Computed values

formula & space group & case & method & atomic volume [Å³ per atom] \\
\hline
CrIr3 & Pm-3m & +1.5% uniaxial strain along [111] & DFT (LDA) & 13.4 \\
tetragonal Cu$_2$CoAl$_4$ & P4/mmm, No. 123 & - & DFT-HSE06 & 13.7 \\
monoclinic La$_2$Ru$_2$CPb$_2$ & C2/m, No. 12 & at 1 GPa & PET-OMat-S (machine-learned potential) & 22.9 \\
monoclinic Sr$_4$CoNi$_3$Ga$_8$ & Cm, No. 8 & - & SevenNet-l3i5 (machine-learned potential) & 20.6 \\
orthorhombic Ag$_2$CuAsS$_4$ & Aem2, No. 39 & - & DFT-PBEsol & 20.5 \\
tetragonal Zr$_4$Ti$_4$Ag$_3$Hg & I4mm, No. 107 & - & SOGGA & 18.6 \\
tetragonal CaScAl$_6$ & P4/mmm, No. 123 & (001) plane strained biaxially by -1.5% & PET-OMat-S (machine-learned potential) & 18.1 \\
trigonal WHfS$_2$Se$_2$ & P3m1, No. 156 & - & rev-vdW-DF2 & 21.3 \\